| compound | space group | measured | theory | result |
|---|---|---|---|---|
| CH3NH3AsO2·H2O | P21, monoclinic | - | HSE06 | computed smallest valence-to-conduction band separation at the same k-point 5.33 eV; computed E_gap with SO coupling 5.13 eV |
| Cs2O7P2Rb2 | C2/m, monoclinic | - | HSE06 | computed smallest valence-to-conduction band separation at the same k-point 6.18 eV; computed E_gap with SO coupling 6.18 eV |
| silver cobalt fluoride Ag2CoF6 | P21/c, monoclinic | - | HSE06 | computed smallest valence-to-conduction band separation at the same k-point 0.83 eV |
| Ac2FNTe | I-4m2, tetragonal | - | HSE06 | computed smallest valence-to-conduction band separation at the same k-point 2.76 eV; computed E_gap with SO coupling 2.37 eV; computed minimum direct band gap with spin-orbit coupling 2.41 eV |
| barium yttrium rhodium oxide Ba2YRhO6 | Fm-3m, cubic | - | HSE06 | computed smallest valence-to-conduction band separation at the same k-point 1.35 eV |
| C13H10N2O4 | P-1 | - | HSE06 | computed smallest valence-to-conduction band separation at the same k-point 3.22 eV; computed E_gap with SO coupling 3.19 eV |
| MgCoCl4·8H2O | P-1, triclinic | - | HSE06 | computed smallest valence-to-conduction band separation at the same k-point 4.87 eV |
| Ni7(PO4)6 | C2/m | - | HSE06 | computed smallest valence-to-conduction band separation at the same k-point 0.95 eV |
| C17H11Cl2N3Zn | P-1 | - | HSE06 | computed smallest valence-to-conduction band separation at the same k-point 2.30 eV; computed E_gap with SO coupling 2.29 eV |
| potassium silver zirconium sulfide KAgZrS3 | P21/m, monoclinic | - | HSE06 | computed smallest valence-to-conduction band separation at the same k-point 1.74 eV; computed E_gap with SO coupling 1.65 eV |
| barium tin ruthenium oxide Ba2SnRuO6 | Fm-3m, cubic | - | HSE06 | computed smallest valence-to-conduction band separation at the same k-point 1.09 eV |
| sodium lithium oxide NaLiO | P4/nmm, tetragonal | - | HSE06 | computed smallest valence-to-conduction band separation at the same k-point 5.10 eV; computed E_gap with SO coupling 5.09 eV |
| EuI3SbYb2 | P4/mmm, tetragonal | - | HSE06 | computed smallest valence-to-conduction band separation at the same k-point 0.91 eV |
| KNiPuF6 | P312 | - | HSE06 | computed smallest valence-to-conduction band separation at the same k-point 3.83 eV |
| beta-Ga2O3 | C2/m | smallest direct gap 4.9 eV (β, ARPES), band gap 4.6 eV (β) | GW (G0W0@r2SCAN) | computed smallest valence-to-conduction band separation at the same k-point 4.94 eV; quasi-particle pole strength at the valence band top 0.78; quasiparticle residue at the bottom of the conduction band 0.84; computed E_gap with SO coupling 4.84 eV; computed minimum direct band gap with spin-orbit coupling 4.94 eV |
| PtC6N4H12Cl2 | P-1, triclinic | - | HSE06 | computed smallest valence-to-conduction band separation at the same k-point 4.45 eV; computed E_gap with SO coupling 4.29 eV; computed minimum direct band gap with spin-orbit coupling 4.37 eV |